Computed values

formula  symmetry  method  volume [Å³ per atom]
BiDyTe  P4/nmm  r2SCAN+rVV10  29.2
CoZr2As  P21/m  DFT-r2SCAN  17.7